Compound  Space group  System  Functional  Result  observed
BiCuCl4  I41/a  -  r2SCAN meta-GGA  ρ 4.93 g/cc; cohesive energy (E_coh) 2.85 eV per atom  -
TiMo₄B₁₅  P-6m2, #187  -  DFT (PBE)  ρ 5.79 g/cc; formation energy ΔE_cp relative to the most competing phases 28 meV/atom; cohesive energy (E_coh) 6.61 eV per atom; DOS at the Fermi level 0.22 per eV per atom  -
cryolite (sodium aluminum fluoride)  -  -  DFT (PBE)  ρ 2.83 g/cc; formation energy ΔE_cp relative to the most competing phases -33 meV/atom; cohesive energy (E_coh) 4.48 eV per atom  density 2900 kg/m³ (cryolite, 298 K)
PaNbO4Cl2  P-1  no spin  r2SCAN+rVV10  ρ 4.84 g/cc; cohesive energy (E_coh) 6.39 eV per atom  -
LiNbN2  P21/m  -  r2SCAN+rVV10  ρ 5.11 g/cc; cohesive energy (E_coh) 5.65 eV per atom  -
LaAc3Fe4O12  R32  -  r2SCAN+U  ρ 8.16 g/cc; formation energy ΔE_cp relative to the most competing phases 3 meV/atom  -
LiMnIrH₆  F-43m, #216  -  r2SCAN meta-GGA  ρ 6.00 g/cc; formation energy ΔE_cp relative to the most competing phases -69 meV/atom; cohesive energy (E_coh) 3.23 eV per atom  -
TiNbAl₂  P4/mmm, #123  -  r2SCAN meta-GGA  ρ 4.97 g/cc; formation energy ΔE_cp relative to the most competing phases -6 meV/atom; cohesive energy (E_coh) 5.00 eV per atom; DOS at the Fermi level 0.52 per eV per atom  -